Simulation summary

crystal	symmetry	case	theory	remark	highest zone-center phonon frequency [cm-1]
F$_{5}$Nb	#87	-	PBE+D3(BJ)	without LO-TO splitting	679
GaTe	-	two-dimensional crystal, +1.5% biaxial strain in its plane	DFT (PBEsol)	without LO-TO splitting	278